Calculations on Al2Be3Co2Rh4 (R-3m, rhombohedral) with r2SCAN yield a modulus of rigidity (G) of 97 GPa and a Young modulus of 250 GPa. With r2SCAN+rVV10, we obtain for Ag12Au3Cl2PdTe6 (R32, rhombohedral) a modulus of rigidity (G) of 8.9 GPa and a Young modulus of 25.2 GPa. With r2SCAN, we obtain for CMn4V4 (P4/mmm, tetragonal) a modulus of rigidity (G) of 103 GPa and a Young modulus of 240 GPa. With PBEsol, we obtain for N2NbV (P63/mmc, hexagonal) a modulus of rigidity (G) of 181 GPa and a Young modulus of 456 GPa. Calculations on AsCo2Mn (Cmcm, orthorhombic) with r2SCAN yield a modulus of rigidity (G) of 49 GPa and a Young modulus of 130 GPa. With r2SCAN+rVV10, we obtain for Hg2MgSe3 (Imm2, orthorhombic) a modulus of rigidity (G) of 14 GPa and a Young modulus of 38 GPa. With r2SCAN, we obtain for Ti2VZn (P42/mmc, tetragonal) a modulus of rigidity (G) of 67 GPa and a Young modulus of 170 GPa. Calculations on PrCu3ScTc3O12 (P2/c) with r2SCAN+U+rVV10 yield a modulus of rigidity (G) of 101 GPa and a Young modulus of 264 GPa. With r2SCAN+U, we obtain for Fe2O8PSi (Pmma, orthorhombic) a modulus of rigidity (G) of 62 GPa and a Young modulus of 156 GPa. Calculations on As3Ta4 (I-43d, cubic) with r2SCAN yield a modulus of rigidity (G) of 66 GPa and a Young modulus of 177 GPa. With r2SCAN, we obtain for Al2Ba3Ir2O12 (Pn-3m, cubic) a modulus of rigidity (G) of 95 GPa and a Young modulus of 240 GPa. With r2SCAN, we obtain for O6Pt2Tc (P-31m, trigonal) a modulus of rigidity (G) of 109 GPa and a Young modulus of 283 GPa. With r2SCAN+rVV10, we obtain for O5Pb3Ti (P21, monoclinic) a modulus of rigidity (G) of 24 GPa and a Young modulus of 58 GPa. With r2SCAN, we obtain for MgV3N4 (P63/mmc) a modulus of rigidity (G) of 211 GPa and a Young modulus of 509 GPa. With r2SCAN+rVV10, we obtain for S6Sb2Si3 (P-1, triclinic) a modulus of rigidity (G) of 11 GPa and a Young modulus of 28 GPa. Calculations on Mg4NiO5 (I4/m, tetragonal) with r2SCAN yield a modulus of rigidity (G) of 129 GPa and a Young modulus of 310 GPa. Calculations on InMn6Mo3Ti2 (Immm, orthorhombic) with r2SCAN yield a modulus of rigidity (G) of 50 GPa and a Young modulus of 130 GPa. Calculations on AsCaLi (Pnma, orthorhombic) with r2SCAN+rVV10 yield a modulus of rigidity (G) of 38 GPa and a Young modulus of 90 GPa. With r2SCAN, we obtain for Li2MnN2 (Ibam, orthorhombic) a modulus of rigidity (G) of 51 GPa and a Young modulus of 130 GPa. With r2SCAN, we obtain for Al2Sb3F15 (P31m) a modulus of rigidity (G) of 12 GPa and a Young modulus of 32 GPa. Calculations on Mn3SiZr2 (P63/mmc, hexagonal) with r2SCAN yield a modulus of rigidity (G) of 84 GPa and a Young modulus of 190 GPa. Calculations on Rb3TlI4 (R-3m) with r2SCAN+rVV10 yield a modulus of rigidity (G) of 6 GPa and a Young modulus of 16 GPa. Calculations on BSi6V10 (P-31m, trigonal) with r2SCAN yield a modulus of rigidity (G) of 146 GPa and a Young modulus of 357 GPa. With r2SCAN, we obtain for C6Cr3Li3O24Sc4 (P-1, triclinic) a modulus of rigidity (G) of 40 GPa and a Young modulus of 101 GPa. Calculations on Ba4MgMoO12RuSc (Pmmn, orthorhombic) with r2SCAN+U+rVV10 yield a modulus of rigidity (G) of 93 GPa and a Young modulus of 232 GPa. Calculations on Co2FeNiP4Sr2 (P-4m2, tetragonal) with r2SCAN yield a modulus of rigidity (G) of 44 GPa and a Young modulus of 114 GPa. Calculations on HfMn4Nb (P63mc, hexagonal) with r2SCAN yield a modulus of rigidity (G) of 98 GPa and a Young modulus of 216 GPa. Calculations on Ti3TcO8 (C222) with r2SCAN yield a modulus of rigidity (G) of 62 GPa and a Young modulus of 168 GPa. Calculations on B4C3V3W2 (P-6m2, hexagonal) with r2SCAN yield a modulus of rigidity (G) of 233 GPa and a Young modulus of 567 GPa. Calculations on Au4MnSc (P4/mmm, tetragonal) with r2SCAN yield a modulus of rigidity (G) of 41 GPa and a Young modulus of 110 GPa. With r2SCAN, we obtain for anhydrite (CaSO4) (Cmcm) a modulus of rigidity (G) of 34 GPa and a Young modulus of 87 GPa. When it is measured, the shear modulus is 29.1 GPa (anhydrite) and the Young's modulus is 87 GPa (anhydrite). With r2SCAN+U+rVV10, we obtain for Ca3Cu8O11 (Pmmn, orthorhombic) a modulus of rigidity (G) of 35 GPa and a Young modulus of 90 GPa.